First-principles data

Compound	Case	Theory	Remark	Lower bound on the orders of magnitude by which uptake is faster on Cu(111) than on Si₃N₄ at 350 °C	log10(uptake rate on Cu(111) / uptake rate on Si₃N₄) at 350 °C, upper limit
pristine Cu(111) compared with an amorphous Si₃N₄ surface carrying 4.3 NH₂ and 4.3 NH groups per nm²	initial uptake of tetrakis(tert-butoxo)hafnium after the inhibitor aniline (100 Pa; a layer with a one-molecule gap in each cell wherever it stays), P_prec = 10 Pa	transition-state theory on r2SCAN+rVV10 (no better than guessing on published processes)	this method missed its lab check on sticking probabilities; first steps on ideal surfaces, not a film's selectivity; one patch of a glass that a learned potential made; the limits are for a further step that takes 1 s or no time; the slab has a lower form; this approach missed its lab check on selectivity; uptake on Cu(111) is rough	-1.1	2.6